amorphous ternary oxide containing indium and gallium in a mole ratio of 2 to 1, In atom (bonded to 6 O; 3.28 Å from the defect) at interstitial H (charge -1; as H on metal; nearest metals Ga at 1.5 Å, Ga at 2.6 Å, Ga at 2.9 Å, In at 2.9 Å and In at 3.3 Å) | DFT (r2SCAN) (remark: not checked against measurements; a learned potential made the glass; usually not the lowest form at this charge; includes a lasting rearrangement of the glass; without the cell's charged background, about 0.2 eV higher per unit of positive charge; with the core hole its sign may differ) | In 1s binding energy shift in the initial-state approximation, relative to the In mean in the pristine film -0.81 eV | initial-state indium 1s core-electron binding energy minus that of the same atom without the defect -0.19 eV
CH4 adsorbed on the Al-terminated Al3Ti(110) surface | RPBE//rev-vdW-DF2 (remark: the same calculation in rev-vdW-DF2 missed its lab check) | ΔE_ads (negative for stable adsorption) 0.05 eV
gaseous Si(iBu)F2⁻, singlet, anion of: difluoro(isobutyl)silicon | ωB97X-D3(BJ) | Hirshfeld charge of the silicon atom -0.07 e | Hirshfeld charge on the isobutyl ligand -0.33 e | Hirshfeld charge per F atom -0.29 e
(100) HfF4 surface, reaction Hf* + F* + CH3SH(g) → Hf(SCH3)* + HF(g) at a top Hf atom (originally bonded to 6 F), 1.52 nm² supercell | RPBE//r2SCAN+rVV10 (remark: not checked against measurements) | reaction energy for uptake of the ligand 0.88 eV